NaAc2Cu3O6 in C2/m was studied in r²SCAN+rVV10, from the optical spectrum, where its Drude plasma energy ħω_p equals 3.67 eV. Within PBE, from the optical spectrum, Zr2InC MAX phase (wavelength: 633, thickness: 10) is found to have a Drude plasma energy ħω_p of 3.66 eV.